Calculated properties

| Compound | Symmetry | System | Theory | Remark | Result | lab value |
|---|---|---|---|---|---|---|
| ScRu2As2 | I4/mmm | - | r2SCAN | - | crystallographic density Dx 7.890 g/cc; mean nearest-neighbor separation 2.553 angstrom; cell length a 4.129 angstrom; c lattice constant 9.802 angstrom; mean bond length between the As site and its 5 nearest neighbours 2.411 angstrom | - |
| GaAlAsBi | Pmn2_1 | - | r2SCAN+rVV10 | - | crystallographic density Dx 5.881 g/cc; mean nearest-neighbor separation 2.524 angstrom; cell length a 4.216 angstrom; length of lattice vector b 7.349 angstrom; c lattice constant 6.936 angstrom; mean bond length between the As site and its 4 nearest neighbours 2.504 angstrom | - |
| NbAg3SeTe3 | Ima2 | - | HSE06 | - | crystallographic density Dx 5.492 g/cc; mean nearest-neighbor separation 2.623 angstrom; cell length a 8.953 angstrom; length of lattice vector b 9.231 angstrom; c lattice constant 12.85 angstrom | - |
| SnCaSb2O8 | C2/m | - | r2SCAN | - | crystallographic density Dx 5.878 g/cc; mean nearest-neighbor separation 2.009 angstrom; cell length a 7.014 angstrom; length of lattice vector b 6.664 angstrom; c lattice constant 6.410 angstrom; angle between the a and c axes of the conventional cell 90.01 degrees | - |
| CH3SnNO | Pnma | - | r2SCAN+D3(BJ) | - | crystallographic density Dx 2.843 g/cc; mean nearest-neighbor separation 1.475 angstrom; cell length a 7.834 angstrom; length of lattice vector b 6.935 angstrom; c lattice constant 7.042 angstrom; mean bond length between the Sn site and its 3 nearest neighbours 1.692 angstrom | - |
| Nb2CrSi6 | C222 | - | r2SCAN | - | crystallographic density Dx 5.492 g/cc; mean nearest-neighbor separation 2.503 angstrom; cell length a 4.633 angstrom; length of lattice vector b 8.206 angstrom; c lattice constant 6.463 angstrom; mean bond length between the Nb site and its 10 nearest neighbours 2.661 angstrom | - |
| LuF3 | P6_3/m | - | PBEsol | doubtful | crystallographic density Dx 7.678 g/cc | LuF3 (Pnma): density 8.33 g/cm³ |
| VCu2Te3Se | Cm | - | r2SCAN+D3(BJ) | - | crystallographic density Dx 5.788 g/cc; mean nearest-neighbor separation 2.412 angstrom; cell length a 8.111 angstrom; length of lattice vector b 7.918 angstrom; c lattice constant 5.732 angstrom; angle between the a and c axes of the conventional cell 94.26 degrees | - |
| TaVNi2O6 | R3 | - | r2SCAN | - | crystallographic density Dx 7.158 g/cc; mean nearest-neighbor separation 1.961 angstrom; cell length a 5.058 angstrom; c lattice constant 13.99 angstrom; mean bond length between the V site and its 6 nearest neighbours 2.023 angstrom | - |
| PdWSi | Pnma | - | PBEsol | - | crystallographic density Dx 12.50 g/cc; mean nearest-neighbor separation 2.409 angstrom; cell length a 6.081 angstrom; length of lattice vector b 3.814 angstrom; c lattice constant 7.291 angstrom; mean bond length between the W site and its 15 nearest neighbours 2.896 angstrom | - |
| CuSr2O2I | R-3m | - | PBEsol | - | crystallographic density Dx 4.712 g/cc; mean nearest-neighbor separation 2.276 angstrom; cell length a 4.066 angstrom; c lattice constant 29.38 angstrom; mean bond length between the Cu site and its 2 nearest neighbours 1.794 angstrom | - |
| Cu3N | Pm-3m | +1.6% biaxial strain in the (110) plane | r2SCAN | - | crystallographic density Dx 6.168 g/cc; mean nearest-neighbor separation 1.900 angstrom; d_min(Cu–first shell) 1.893 angstrom; maximum first-shell Cu–neighbour separation r_max 1.924 angstrom; out-of-plane strain ε⊥ for the (110) orientation -1.704 % | unstrained Cu3N (Pm-3m): density 5.84 g/cm³ (298 K) |
| SrSb4O6Br2 | I4/mmm | - | r2SCAN+D3(BJ) | - | crystallographic density Dx 5.977 g/cc; mean nearest-neighbor separation 2.330 angstrom; cell length a 3.798 angstrom; c lattice constant 31.98 angstrom; mean bond length between the Sb site and its 4 nearest neighbours 2.172 angstrom | - |
| PbGeSe2 | R-3m | - | r2SCAN | - | crystallographic density Dx 7.072 g/cc; mean nearest-neighbor separation 2.927 angstrom; cell length a 4.156 angstrom; c lattice constant 41.24 angstrom; mean bond length between the Pb site and its 6 nearest neighbours 3.054 angstrom | - |
| NaBaP | F-43m | - | HSE06 | - | crystallographic density Dx 3.253 g/cc; mean nearest-neighbor separation 3.165 angstrom; cell length a 7.310 angstrom; mean bond length between the Na site and its 4 nearest neighbours 3.165 angstrom | - |
| Mn2ScB6 | Immm | spins alternating (010) planes | r2SCAN | - | crystallographic density Dx 4.644 g/cc; mean nearest-neighbor separation 1.893 angstrom | - |
| HfTiZr2Co2Si6 | Cm | - | PBEsol | - | crystallographic density Dx 6.351 g/cc; mean nearest-neighbor separation 2.556 angstrom; cell length a 7.382 angstrom; length of lattice vector b 7.340 angstrom; c lattice constant 6.959 angstrom; angle between the a and c axes of the conventional cell 105.4 degrees | - |
| Nb2Co8NiGa | P3m1 | - | PBEsol | - | crystallographic density Dx 9.353 g/cc; mean nearest-neighbor separation 2.389 angstrom; cell length a 4.641 angstrom; c lattice constant 7.477 angstrom; mean bond length between the Ga site and its 16 nearest neighbours 2.722 angstrom | - |
| Sb2S3 | P2_1/m | - | PBEsol | - | crystallographic density Dx 4.279 g/cc; mean nearest-neighbor separation 2.532 angstrom; cell length a 7.779 angstrom; length of lattice vector b 3.833 angstrom; c lattice constant 8.961 angstrom; angle between the a and c axes of the conventional cell 99.31 degrees | Sb2S3 (stibnite, Pnma): density 4.5 g/cm³ (specific gravity) |
| MgBaNH | P6_3mc | - | r2SCAN | - | crystallographic density Dx 4.170 g/cc; mean nearest-neighbor separation 2.168 angstrom; cell length a 3.664 angstrom; c lattice constant 12.10 angstrom; mean bond length between the Mg site and its 5 nearest neighbours 2.390 angstrom | - |
| ZrNiO3 | R-3 | - | r2SCAN | - | crystallographic density Dx 5.790 g/cc; mean nearest-neighbor separation 2.039 angstrom; cell length a 5.319 angstrom; c lattice constant 13.90 angstrom; mean bond length between the Zr site and its 6 nearest neighbours 2.118 angstrom | - |
| TiNb4Mo5 | P4/mmm | - | r2SCAN | - | crystallographic density Dx 9.047 g/cc; mean nearest-neighbor separation 2.776 angstrom; cell length a 3.211 angstrom; c lattice constant 16.01 angstrom; mean bond length between the Ti site and its 8 nearest neighbours 2.768 angstrom | - |
| NiAg2GeSe4 | I-4 | spins alternating (110) planes | PBEsol | - | crystallographic density Dx 5.997 g/cc; mean nearest-neighbor separation 2.374 angstrom | - |
| NiGd2CaO5 | Immm | - | PBEsol | - | crystallographic density Dx 7.054 g/cc; mean nearest-neighbor separation 2.162 angstrom; cell length a 3.671 angstrom; length of lattice vector b 5.623 angstrom; c lattice constant 11.25 angstrom; mean bond length between the Ca site and its 10 nearest neighbours 2.804 angstrom | - |